First-principles data

## AlN(0001) with 3/4 ML of F (1 ML = one per top-layer Al atom), surface Al atom (bonded to 3 N and F; 1.8 Å below the adsorbate-free surface's top heavy atom) beside intact adsorbed BCl3, coverage 1.00 per nm²
r2SCAN ΔSCF on r2SCAN+rVV10 geometries results
remark: its lab check passed, but had no case like this; the slab has an unscreened polarization field; the slab's own field lowers the top's lines by roughly 0.55 eV against the substrate's; its calibration, in a metal, may not carry over; a bond of the surface opens
core-level Al 2p3/2 binding energy (from the vacuum level of the adsorbate-free surface, calibrated to one measured line): 80.95 eV

## non-crystalline SiO2 carrying 4.1 fluorine atoms per nm² of surface, Al atom (bonded to 2 C and Cl, and to F of the surface) of intact adsorbed AlMe2Cl, coverage 0.69 per nm²
HSE06 ΔSCF on r2SCAN+rVV10 geometries results
remark: its lab check passed, but had no case like this; one small patch, and a learned potential made the glass; the surface is metastable, as it has a lower form; its calibration, in a metal, may not carry over; at best metastable, as a reacted form is lower
core-level Al 2p3/2 binding energy (from the vacuum level of the adsorbate-free surface, calibrated to one measured line): 79.56 eV

## Ru(0001)-p(2×2)-O (θ = 1/4, hcp sites), Al atom (bonded to C and 2 Cl, and to O of the surface) of intact adsorbed AlMeCl2, coverage 0.99 per nm²
RPBE ΔSCF on r2SCAN+rVV10 geometries results
remark: its lab check passed, but had no case like this; its calibration, in a metal, may not carry over
core-level Al 2p3/2 binding energy (from the Fermi level, calibrated to one measured line): 74.15 eV

## amorphous Ta2O5 surface at a coverage of 4.7 OH per nm², Al atom (in CH3AlCl; bonded to C and Cl, and to 3 O of the surface) of the adsorbed product of the step O-H* + AlMe2Cl → O-AlMeCl* + CH4, coverage 0.79 per nm²
PBEsol ΔSCF on r2SCAN+rVV10 geometries results
remark: its lab check passed, but had no case like this; one small patch, and a learned potential made the glass; the surface is metastable, as it has a lower form; its calibration, in a metal, may not carry over; the product may have lower forms
core-level Al 2p3/2 binding energy (from the vacuum level of the adsorbate-free surface, calibrated to one measured line): 78.29 eV

## hydroxylated α-Al2O3(1-102), with 4.1 terminal OH and 4.1 bridging OH per nm², surface Al atom (bonded to 6 O; 1.7 Å below the adsorbate-free surface's top heavy atom) beside reacted HCl (split into Cl (on Al) and H (on O)), coverage 0.82 per nm²
r2SCAN ΔSCF on r2SCAN+rVV10 geometries results
remark: its lab check passed, but had no case like this; its calibration, in a metal, may not carry over; other products may be lower
core-level Al 2p3/2 binding energy (from the vacuum level of the adsorbate-free surface, calibrated to one measured line): 79.21 eV

## clean (110) surface of RuAl, surface Al atom (bonded to 6 Ru and 2 Al, and to Ru of the adsorbate; 0.1 Å below the adsorbate-free surface's top heavy atom; one of 2 alike) beside intact adsorbed RuCp2, coverage 1.00 per nm²
r2SCAN ΔSCF on r2SCAN+rVV10 geometries results
remark: its lab check passed, but had no case like this; partly dissociated, with a bond stretched by over 18%; its calibration, in a metal, may not carry over; at best metastable, as a reacted form is lower
core-level Al 2p3/2 binding energy (from the Fermi level, calibrated to one measured line): 71.71 eV

## bare Al(111) slab, surface Al atom (bonded to 6 Al, and to F of the adsorbate; 0.3 Å above the adsorbate-free surface's top heavy atom; one of 2 alike) beside the adsorbed product of the step WF6 → WF5* + F*, coverage 0.91 per nm²
RPBE ΔSCF on r2SCAN+rVV10 geometries results
remark: its lab check passed, but had no case like this; the product may have lower forms
core-level Al 2p3/2 binding energy (from the Fermi level, calibrated to one measured line): 73.29 eV
core-level Al 2p3/2 binding-energy shift (relative to the substrate's own line): 0.65 eV